Task: estimate the DFT-r2SCAN result for monoclinic Ni3PtGe4 (Pm, No. 6).
Answer: N(EF) 0.32 per eV per atom

Q: What does DFT-r2SCAN give for tetragonal SrRh2SiAs (I4mm, No. 107)?
A: The N(EF) is 0.53 per eV per atom.